First-principles data

compound  symmetry  case  functional  remark  result
bare TiN(100) surface  -  one impact of a neutral 50 eV Ar atom, incident at 55° from the normal, on a line that passes 1.89 Å from N at the top and 1.72 Å from Ti 0.2 Å below the top, slab at 0 K, depths below the host's highest atom, negative above it  r²SCAN molecular dynamics  one trajectory, not a mean  r(projectile–nearest atom) at t = 26.1 fs 2.07 Å; r(projectile–nearest atom) at t = 30.5 fs 2.01 Å; r(projectile–nearest atom) at t = 43 fs 1.53 Å; r(projectile–nearest atom) at t = 60.7 fs 2.04 Å; r(projectile–nearest atom) at t = 86.8 fs 3.10 Å; r(projectile–nearest atom) at t = 106.1 fs 4.21 Å
Al₂O₃/GaAs(001) stack (As-terminated substrate)  -  As atom (bonded to 2 Ga at 2.43 to 2.48 Å and 1 Al at 2.65 Å; 0.0 Å from the defect's centre; 0.5 Å into the GaAs from the interface) at an As dangling bond (backed by two Ga) (charge -1; 0.5 Å into the GaAs from the interface) in a stack  r²SCAN ΔSCF on HSE06 geometries  atoms' shifts narrowly missed their lab check; one small model of the interface  As 3d binding energy minus its average over interior sites of the GaAs without the defect -0.95 eV
monoclinic ZrO₂  P2₁/c  Ga_Zr, spin magnetic moments of 2 and 1 μB in charge states +1 and 0, respectively, metastable in charge state 0  HSE06 hybrid DFT  the same atoms are lower as another defect; from an extrapolated curve; such values missed their lab check  Franck–Condon energy EFC in final charge state +1, from the ground-state geometry of initial charge state 0 1.29 eV; HR factor, q = +1, starting at the q = 0 geometry 40
α-quartz SiO2  P3221  Al on Si's site next to interstitial Na, charge +1, spin 1/2, about C1 symmetry, nucleus: Si with 4 O at 1.60 to 1.62 Å, 3.57 Å from the atom with the most spin  PBEsol on HSE06 geometries  HSE06, which gave the structure, may spread the hole too far; the isotropic part lacks core polarization  ²⁹Si isotropic hyperfine coupling constant 10.2 MHz; ²⁹Si dipolar hyperfine coupling T (A∥ = a_iso + 2T) -0.46 MHz
the reaction SiI2N(C(CH3)(NCH3))(CH3)* → Me-amd* + SiI2* on Ni/Si-terminated NiSi(010) (axes b < a < c)  -  Me-amd: N,N'-dimethylacetamidinate  rev-vdW-DF2  -  N-Si bond length in the transition state (breaking bond) 2.83 Å; transition-state imaginary-mode wavenumber with immobile slab atoms, sign dropped 122 cm^-1; Bader charge on the adsorbate in the transition state (net) -1.46 e; ZPE difference between transition state and initial state -0.06 eV
orthorhombic Hf0.5Zr0.5O2(100) on amorphous SiO2  -  O vacancy with added H (charge +1; 0.4 Å into the orthorhombic Hf0.5Zr0.5O2 from the interface; nearest its centre are H at 0.0 Å, Hf at 2.0 Å and Zr at 2.0 Å) in a stack  PBEsol on HSE06 geometries  atoms' shifts narrowly missed their lab check; one small model of the interface; the alloy is an ordered stand-in; includes a wider rearrangement of the stack  defect-induced initial-state O 1s binding-energy shift for one atom 3.6 Å from the defect center (lower-valued of 2 site types at that distance) 0.02 eV; defect-induced O 1s XPS binding energy shift in the initial-state approximation for the one atom of the higher-valued of 2 types located 3.6 Å from the center of the defect 0.16 eV; defect-induced initial-state Si 2p core-level shift for one atom 3.6 Å from the defect center 0.24 eV
aqueous conversion of [Ni(NH3)2(H2O)4]³⁺ (octahedral, doublet) to [Ni(NH3)2(H2O)4]³⁺ (octahedral, quartet)  -  -  PBE0-D3(BJ)/SMD//B3LYP-D4 with no outer waters  not checked against measurements  ΔG°(25 °C) 73.5 kJ mol⁻¹
AuAl2  Fm-3m  free-standing 1.7 nm thick (110) film, 8 atomic layers  RPBE on rescaled r²SCAN geometries  this method missed its lab check on elements' work functions  work function 4.42 eV
Ge  -  Pt_Ge, at the measured lattice, charge +1, spin 1/2, about C3v symmetry, nucleus: Ge with 1 Pt at 2.41 Å and 3 Ge at 2.44 to 2.48 Å, 2.41 Å from the atom with the most spin, mean of 3 alike  PBEsol on HSE06 geometries  sensitive to the k-mesh  Voronoi spin population of the atom 0.033 electrons
amorphous InGaO_x (In/Ga = 2/1)  -  O atom (bonded to 3 In and 1 Ga at 1.94 to 2.34 Å), sample 6, generated by quenching, no defect introduced  r²SCAN with semicore states  such values missed their lab check; a learned potential made the glass  ¹⁷O quadrupole coupling constant (C_Q) -2.59 MHz
tetragonal ZrSiO₄  I4₁/amd  Auᵢ  r2SCAN meta-GGA  the spin is unsure; a lower state may be missing  unpaired-spin count for q = +4 1; unpaired-spin count for q = +3 0.0; unpaired-spin count for q = +2 1; unpaired-spin count for q = +1 0.0; Au local moment for q = +4 (PAW sphere) 0.31 μ_B; Au local moment for q = +2 (PAW sphere) 0.43 μ_B
silicon (111) surface, initially bare with a (2×2) adatom and rest-atom structure, with 7.8 × 10¹⁴ Br atoms/cm² adsorbed  -  reaction Br(g) → Br(surface), A = 1.53 nm² per surface cell  rev-vdW-DF2//r²SCAN+rVV10  r2SCAN+rVV10 missed its lab check on metals; a rebuilt layer, which a real surface needn't reach  mean ΔE_rxn from zero up to this coverage -3.37 eV
amorphous Ga-Zn oxide (Ga:Zn = 1:1)  -  O atom (bonded to 2 Ga and 1 Zn at 1.82 to 1.97 Å), defect-free, quenched sample 8  r²SCAN with semicore states  such values missed their lab check; a learned potential made the glass  ¹⁷O quadrupole coupling constant (C_Q) 5.70 MHz
Cd–S bond oxidation in Cd(OH)(H₂O)₂-SH (CdS cluster model) by aqueous Br₂  -  3 additional explicit water molecules, 1 M etchant, stepwise oxidation  ωB97M-V/SMD//B3LYP-D4  this method missed its lab check; includes the metal's uptake of water; the metal may hold too few waters  electronic energy of the fourth transition state relative to the separated reactants (Cd-O forms and Cd-S breaks) -223.2 kJ/mol; electronic energy of the post-reactive complex measured from the reactants at infinite separation -253.4 kJ mol⁻¹
hydroxylated β-Ga2O3(010), with 5.8 terminal OH and 5.8 bridging OH per nm²  -  surface Ga atom (bonded to 5 O, and to N of the adsorbate; 1.7 Å below the adsorbate-free surface's top heavy atom) beside the adsorbed product of the step O-H* + Ti(NMe2)4 → O-Ti(NMe2)3* + HNMe2, coverage 0.73 per nm²  PBEsol ΔSCF on r²SCAN+rVV10 geometries  its lab check passed, but had no case like this; the product may have lower forms  XPS chemical shift of Ga 2p3/2 from the substrate component -0.39 eV
(0001) face of hexagonal-phase La₂O₃ after hydroxylation, with OH at an areal density of 10.0 nm⁻²  -  surface O atom (bonded to H and 2 La, and to Ta of the adsorbate; donating an H bond to O; level with the adsorbate-free surface's top heavy atom) beside the adsorbed product of the step O-H* + Ta(NtBu)(NEt2)3 → O-Ta(NtBu)(NEt2)2* + HNEt2, adsorbate coverage of 0.83 per nm²  PBEsol ΔSCF on r²SCAN+rVV10 geometries  its lab check passed, but had no case like this; one of several forms of this termination; the surface is metastable, as it has a lower form; the substrate's O line converged slowly; the product may have lower forms; a little less sure, as it converged slowly  XPS chemical shift of O 1s from the substrate component 2.20 eV
gas-phase protolysis Pt(CH3)3Cp + CH3SH → Pt(CH3S)(CH3)2Cp + CH4  -  -  ωB97X-D3(BJ)  -  ΔS_rxn at 298 K and 1 bar -40.8 J/(mol K); zero-point energy correction to the reaction enthalpy 4.1 kJ mol⁻¹
reaction Al(C2H5)2(EtCp)* → Al(C2H5)(EtCp)* + C2H5* on Al-terminated NiAl(100)  -  -  rev-vdW-DF2  this method missed its lab check; an adsorbate's ring lies on the surface, and has nearly left its metal  activation energy from the adsorbed reactant 0.54 eV
hydroxylated anatase TiO2(001), with 4.7 terminal OH per nm²  -  C atom (bonded to 2 N, and to Ti of the surface) of intact adsorbed 1,3-dimethylimidazol-2-ylidene, coverage 0.78 per nm²  PBEsol ΔSCF on r²SCAN+rVV10 geometries  not checked against measurements; the real surface's full reconstruction is left out; at best metastable, as a reacted form is lower  C 1s binding-energy shift from the gas-phase IMe reference (C bonded to 2 N) 0.89 eV
amorphous InGaO_x (In/Ga = 1/1)  -  O atom (bonded to 1 In and 2 Ga; 3.62 Å from the defect) at an O vacancy with one H 3.3 Å away (charge -1; as H on metal; the missing O was bonded to 1 In and 2 Ga; the metals nearest to the vacant site are In at 1.5 Å, Ga at 1.7 Å, Ga at 2.7 Å, Ga at 3.5 Å and In at 3.7 Å)  r2SCAN meta-GGA  such values missed their lab check; a learned potential made the glass; metals trap two of the electrons, and in HSE06 such forms are almost never as stable as charge +1  ¹⁷O quadrupole coupling constant (C_Q) 5.54 MHz; quadrupolar asymmetry parameter ηQ 0.08
4H-SiC  -  (Mg_Si + P_Si) complex, 4H, q = -1, Si site (4 × C at 1.88–1.89 Å)  r2SCAN meta-GGA  -  net atomic charge from Bader analysis for one C atom 3.5 Å from the center of the defect -2.76 e; avg. Bader charge (5 Si sites, 4.1 Å from defect center) 2.74 e; net atomic charge from Bader analysis for one Si atom 4.6 Å from the center of the defect 2.75 e
bare (111)-oriented gold surface  -  ordered monolayer of the thiol C6H5F9S (R-SH → RS* + ½ H2, R = 1H,1H,2H,2H-perfluorohexyl), coverage 3.43 molecules nm⁻², 1 per surface cell  BEEF-vdW on rev-vdW-DF2 geometries  not checked against measurements; without the herringbone reconstruction  surface work function prior to functionalisation 5.37 eV
dissociation step *SiF₂CH₃ → *CH₃ + *SiF₂ on the (0001) facet of Ti₅Si₃ terminated by both Si and Ti  -  -  rev-vdW-DF2  the program warned about an electronic state  C-Si bond length in the transition state (breaking bond) 3.38 Å; transition-state imaginary-mode wavenumber with immobile slab atoms, sign dropped 69 cm^-1; Bader charge on the adsorbate in the transition state (net) -1.17 e; ZPE difference between transition state and initial state -0.09 eV
GaSb  F-43m  recoiling Sb atom, bonded to 4 Ga, 144-atom cell at 0 K, kicked about 3° off [-1-1-1], 3° from pointing at a bonded neighbour, on a line that passes 0.1 Å from the Ga atom 2.6 Å ahead, one trajectory after a recoil of 8.29 eV  r²SCAN molecular dynamics  -  primary knock-on atom (PKA) kinetic energy Ek at a simulation time of 8.04 fs 7.79 eV; primary knock-on atom (PKA) kinetic energy Ek at a simulation time of 11.25 fs 7.23 eV; primary knock-on atom (PKA) kinetic energy Ek at a simulation time of 18.1 fs 5.28 eV; primary knock-on atom (PKA) kinetic energy Ek at a simulation time of 26.53 fs 2.33 eV; primary knock-on atom (PKA) kinetic energy Ek at a simulation time of 35.44 fs 0.56 eV; primary knock-on atom (PKA) kinetic energy Ek at a simulation time of 50.74 fs 0.03 eV